Simulation summary

Compound	Space group	Case	Method	Remark	Result
FeC4N6	P42/mnm	-	DFT-PBEsol	doubtful	direction-averaged optical dielectric constant 4.950; isotropically averaged refractive index n(λ → ∞) 2.225
LiNbO3-type SnZnO3	-	under biaxial strain of +1.5% in the (11-20) plane	DFT-r2SCAN	-	cell volume per atom 11.5 Å³ per atom